Simulation summary

formula	case	method	remark	¹⁷O quadrupolar coupling constant C_Q [MHz]	asymmetry η_Q of the quadrupole coupling tensor
amorphous In-Ga-Zn oxide (In:Ga:Zn = 10:1:1)	O atom (bonded to 3 In and 1 Ga; 3.01 Å from the defect) at interstitial H (charge -1; as a hydroxyl; nearest metals Ga at 2.4 Å, In at 2.6 Å, In at 2.7 Å, In at 2.7 Å and In at 3.2 Å)	r2SCAN	such values missed their lab check; a learned potential made the glass; metals trap two of the electrons, and in HSE06 such forms are almost never as stable as charge +1; includes a lasting rearrangement of the glass	-4.00	0.60